DFT results

Calculations on Ti3GeO8 [Cmmm] with r2SCAN+rVV10 yield a shear modulus of 125 GPa and a Young's modulus of 320 GPa.

Calculations on PdGa2 [#225] with r2SCAN yield a shear modulus of 18 GPa and a Young's modulus of 52 GPa.